[r²SCAN] tetragonal AlScCu2S4 [I-4]: atomic volume = 19.6 Å^3/atom
[a test of r²SCAN's magnetic order (no splitting calculated)] Sr2Cu3O5 [Immm]: HSE06 mean altermagnetic band splitting = 0.000 eV